Simulation summary

* α-cristobalite SiO2(101) with a single-silanol density of 4.9 nm⁻², band of the O-H stretch of hydrogen-bonded OH bonded to Si (the higher in wavenumber of 2 such; one mode per cell) at the reacting site after the step O-HfCl3* + HCOOH → O-HfCl2(O2CH)* + HCl (earlier: HfCl4 binds at O-H and loses Cl as HCl), 1.6 nm² cell: rev-vdW-DF2 (remark: the product may have lower forms) mean length of the stretching bonds 0.978 Å
* m-hafnia, Ti-O pair (Ti(Hf)–O(i)), charge +1, spin 1/2, about C1 symmetry, nucleus: Hf with 8 O at 2.08 to 2.35 Å, 2.17 Å from the atom with the most spin: DD-PBE0 on HSE06 geometries (remark: the isotropic part lacks core polarization) isotropic ¹⁷⁷Hf hyperfine coupling a -15.7 MHz, axial ¹⁷⁷Hf hyperfine coupling b (A∥ = a + 2b) -0.40 MHz
* Si(100)-(2×1), with one OH and one H on each dimer, and every OH on the same side of the row, reaction O-H* + O-GaMe2* → (O)2GaMe* + CH4 (later ligand exchange; following O-H* + GaMe3 → O-GaMe2* + CH4; the grafted Ga is bonded to one O and one OH of the surface), 1.18 nm² cell: r²SCAN+rVV10 (remark: its k-points omit Γ, so the gap may be too wide) highest occupied level of the slab (before the step, relative to vacuum) -4.84 eV, lowest unoccupied level of the slab (before the step, relative to vacuum) -3.32 eV, highest occupied level of the slab (after the step, with any gaseous product gone, relative to vacuum) -4.61 eV
* alpha-aluminum oxide (R-3c, rhombohedral), Ge-Mg pair (Ge(Al)–Mg(Al)), charge -1, spin 1/2, about C3 symmetry, nucleus: O with 4 Al at 1.83 to 2.00 Å, 4.22 Å from the atom with the most spin, mean of 3 alike: DD-PBE0 on HSE06 geometries (remark: this charge is never the stable one) isotropic ¹⁷O hyperfine coupling a -6.03 MHz, axial ¹⁷O hyperfine coupling b (A∥ = a + 2b) -0.79 MHz, quadrupole coupling eQVzz/h of ¹⁷O 2.19 MHz, net spin on the atom (in its Voronoi cell) 0.005 electrons
* cubic Y2O3 (Ia-3), F on O's site next to Hf on Y's site, charge -1, spin 1/2, on the Y site with 6 O at a mean 2.28 Å, about C1 symmetry, nucleus: Hf with 5 O at 2.05 to 2.43 Å, part of the defect, 3.96 Å from the atom with the most spin: HSE06 hybrid DFT net spin on the atom (in its Voronoi cell) 0.003 electrons, net d spin on the atom (in its PAW sphere) 0.002 electrons